DFT results

Task: estimate the DFT-LDA result for NaLaHfSnO6 (space group I-4).
Answer: electron band mass 0.64 m_0